ordered Ga1.5Al0.5O3 (space group P-1, triclinic), at T = 300 K; r²SCAN; upper cut-off frequency enclosing 50% of the integrated spectral thermal conductivity κ(ω) 74 cm^-1; upper cut-off frequency enclosing 90% of the integrated spectral thermal conductivity κ(ω) 175 cm^-1
Sr2ZnAs2 (space group Cmc21), at 300 K; r²SCAN+rVV10; intragrain lattice thermal conductivity along a for a grain size of 100 nm 1.7 W m-1 K-1; phonon thermal conductivity in the b direction inside one 100 nm grain 0.74 W m-1 K-1; phonon thermal conductivity in the c direction inside one 100 nm grain 1.2 W m-1 K-1
Ba3CrO6 (space group Cmc21, orthorhombic), positive charge carriers (holes); HSE06 + SOC; absolute Seebeck coefficient S(T = 600 K) at doping level N = 1e+18 cm⁻³ 720 μV/K; absolute Seebeck coefficient S(T = 600 K) at doping level N = 1e+19 cm⁻³ 521 μV/K; absolute Seebeck coefficient S(T = 600 K) at doping level N = 1e+20 cm⁻³ 321 μV/K; absolute Seebeck coefficient S(T = 600 K) at doping level N = 1e+21 cm⁻³ 108 μV/K
Ti2V3C4 (space group C2/m); r²SCAN; ΔSC 0.13 meV; relative variation of the superconducting energy gap Δ 170 %; London magnetic penetration depth 77 nm; superconducting coherence length 330 nm; renormalized Sommerfeld coefficient γ0(1 + λep) 13 mJ/(K² mol of formula units); total DOS at the Fermi level (both spins) 0.44 per eV per atom
K2WO4 (space group C2/m, monoclinic), conduction electrons; HSE06 + SOC; absolute Seebeck coefficient S(T = 900 K) at doping level N = 1e+18 cm⁻³ -580 μV/K; absolute Seebeck coefficient S(T = 900 K) at doping level N = 1e+19 cm⁻³ -383 μV/K; absolute Seebeck coefficient S(T = 900 K) at doping level N = 1e+20 cm⁻³ -197 μV/K; absolute Seebeck coefficient S(T = 900 K) at doping level N = 1e+21 cm⁻³ -72 μV/K
Ca3TeSe2 (space group P-3m1, trigonal); r²SCAN+rVV10; constant-volume specific heat (Cv, 298 K) 0.353 J/(g K)
Cu2BeGeS4 (space group I-42m, tetragonal); HSE06 + SOC; intrinsic electrical conductivity divided by the relaxation time at 900 K 0.00074 ×10¹⁸ per Ω m s
AlNbO4 (space group P2/c, monoclinic), positive charge carriers (holes); HSE06 + SOC; maximum PF/τ at 300 K 21 ×10¹⁰ W/(m K² s); maximum PF/τ at 600 K 45 ×10¹⁰ W/(m K² s); maximum PF/τ at 900 K 55 ×10¹⁰ W/(m K² s)